With r²SCAN+rVV10, we obtain for the reaction SiH2Cl2(g) → SiH2Cl* + Cl* (dissociative adsorption; the two halves go to the two atoms of one dimer) at whichever two nearby dimer atoms give the lowest path (bare Si and bare Si) on 2×1-reconstructed clean Si(001) surface at −3.0% biaxial in-plane strain (surface supercell of 2.22 nm²) (remark: not checked against measurements) an adsorption energy before reaction (negative if bound) of -0.46 eV and a reaction energy (from the separated reactants to the product) of -2.28 eV.